DFT results

HSE run on ordered Sn0.5Ge0.5(001) slab (Pmma), 6.2 Å film, hydrogen-capped finished: calculated band gap = 1.38 eV
GGA-PBEsol run on wolframite-type NbO4Sc, Ta at the Sc position (TaSc), 1 in 4 finished: net magnetic moment of the simulation cell (spin only) = 1.93 μ_B, largest local magnetic moment (spin contribution) = 0.268 μ_B
r²SCAN run on C2CeCo (Cc) finished: mean atomic volume = 12.5 A^3/atom
r²SCAN+SOC run on Y4CuIn (P21/m), (010) surface, 3.5 Å film finished: E_vac − E_VBM = 2.78 eV